Calculated properties

Compound & Space group & Theory & Result \\
\hline
Ba2Au7In12 & P-6, no. 174 & r2SCAN & avg. imaginary dielectric constant from band-to-band transitions (800–2500 nm) 70.7; mean absorption cross section per unit volume of a small sphere in water at wavelengths from 700 to 1350 nm 2.76 μm² per μm³; mean absorption cross section per unit volume of a small sphere in water at wavelengths from 400 to 700 nm 13.8 μm² per μm³ \\
Sm2Ru & Pnma, no. 62 & r2SCAN & G 19 GPa; Young's modulus E 52 GPa \\